Computed values

Task: estimate the DFT-r2SCAN result for V4Mo2Cr3 in P-3m1 (remark: metallic, and in good metals electrons carry most of the heat).
Answer: bulk over shear modulus 1.73, longitudinal sound speed 5.74 km/s, transverse sound speed 3.28 km/s, mean sound speed 3.64 km/s, Debye temperature 456 K and minimum lattice thermal conductivity 1.2 W/(m K)

Q: What does DFT-r2SCAN give for LaMnSi2 in Cmcm?
A: The electrons per atom (filled shells, Si 3p) is 3.0 and the band centre from the Fermi level (filled shells, Si 3p) is -3.37 eV.

Q: What does DFT-r2SCAN give for δ′-LiAl3 in Pm-3m?
A: The computed band gap is 0.00 eV.

Q: What does DFT-r2SCAN give for Cr2Ni9Ge in P4/mmm?
A: The log moment slope with log volume is 2.49 and the hydrostatic bulk modulus is 200 GPa.

Q: What does DFT-HSE06 give for Cs4Ni3O6 in P-1?
A: The sizes of the largest moments within atomic spheres (Ni) is 0.81 μB and the sizes of the largest moments within atomic spheres (O) is 0.11 μB.

Q: What does r2SCAN+U give for K2Co(SeO4)2·6H2O Tutton's salt?
A: The nearest neighbours (H–O) is 0.98 Å, the nearest neighbours (Se–O) is 1.64 Å, the nearest neighbours (Co–O) is 2.03 Å and the nearest neighbours (K–O) is 2.74 Å.

Q: What does r2SCAN+rVV10 give for C8H9NO3 in P-1?
A: The computed band gap is 2.71 eV.

Task: estimate the r2SCAN+U result for Ba5Mn3O12F in P63/m.
Answer: energy of formation -2.58 eV per atom